formula & system & method & remark & cluster binding energy per atom vs. separated adatoms on the surface (positive = bound) [eV] & energy to remove one atom from the cluster as an isolated adatom [eV] & formation energy per metal atom (reference: bulk metal) [eV] & cluster binding energy per atom with respect to atoms in vacuum (> 0 if bound) [eV] \\
\hline
Au_2 cluster on 1L-MoTe2 & minimum-energy configuration found, non-reacted with the surface & rev-vdW-DF2 & the same calculation in r2SCAN+rVV10 missed its lab check & 0.63 & 1.26 & 1.47 & 1.90 \\